Calculated properties

According to GAM, the (110) surface of Mn4FeNi5 [C2/m] (7.7 Å film) (remark: doubtful: it includes the strain energy of another functional's geometry) has a surface energy σ of 1.94 J/m².